First-principles data

* Sc3Cu [Cmcm]: DFT-r2SCAN total magnetic moment per atom 0.32 Bohr magnetons per atom
* Rb2CaEuBi2 [P-4m2]: r2SCAN+rVV10 total magnetic moment per atom 0.00 Bohr magnetons per atom
* Eu2BrClF2 [P4mm]: DFT-r2SCAN total magnetic moment per atom 2.33 Bohr magnetons per atom
* Ba2SrSn2 [P4/mbm]: DFT-r2SCAN total magnetic moment per atom 0.12 Bohr magnetons per atom
* CeSeBr [P21/c]: r2SCAN+rVV10 total magnetic moment per atom 0.33 Bohr magnetons per atom
* NaIrH2Cl8 [C2/m]: r2SCAN+rVV10 total magnetic moment per atom 0.00 Bohr magnetons per atom
* Ti6InBi [Pm-3]: DFT-r2SCAN total magnetic moment per atom 0.86 Bohr magnetons per atom
* Eu3N2Cl [P63/mmc]: DFT-r2SCAN total magnetic moment per atom 3.33 Bohr magnetons per atom
* Zr4FeGa [P4/mcc]: DFT-r2SCAN total magnetic moment per atom 0.18 Bohr magnetons per atom
* HfBe [Cmcm]: DFT-r2SCAN total magnetic moment per atom 0.15 Bohr magnetons per atom
* Cs3LiIrO4 [C2/c]: DFT-r2SCAN total magnetic moment per atom 0.00 Bohr magnetons per atom
* C8H16CuN6O7 [P-1]: r2SCAN+rVV10 total magnetic moment per atom 0.00 Bohr magnetons per atom
* K2NiO2 [I4/mmm]: r2SCAN+U total magnetic moment per atom 0.00 Bohr magnetons per atom
* FeB4O7 [P21/m]: r2SCAN+U total magnetic moment per atom 0.00 Bohr magnetons per atom
* TiV2Co [Immm]: DFT-r2SCAN total magnetic moment per atom 0.15 Bohr magnetons per atom
* TlRuF5 [C2/c]: DFT-r2SCAN total magnetic moment per atom 0.00 Bohr magnetons per atom
* V3Rh2Pd3 [Immm]: DFT-r2SCAN total magnetic moment per atom 0.00 Bohr magnetons per atom
* Cs2Cu2IrO6 [R-3m]: r2SCAN+U total magnetic moment per atom 0.00 Bohr magnetons per atom
* MnTa4S10 [R3m]: r2SCAN+rVV10 total magnetic moment per atom 0.14 Bohr magnetons per atom
* Zr3Ni8Ga [R3m]: DFT-r2SCAN total magnetic moment per atom 0.05 Bohr magnetons per atom
* Cs3TiTe3 [C2/m]: r2SCAN+rVV10 total magnetic moment per atom 0.00 Bohr magnetons per atom
* Ce2ThSi6 [P6/mmm]: DFT-r2SCAN total magnetic moment per atom 0.00 Bohr magnetons per atom
* Ca3Cu2O4Br2 [I4/mmm]: r2SCAN+rVV10 total magnetic moment per atom 0.00 Bohr magnetons per atom
* ordered TiMnIrGa0.5Al0.5 [C222]: DFT-r2SCAN total magnetic moment per atom 0.00 Bohr magnetons per atom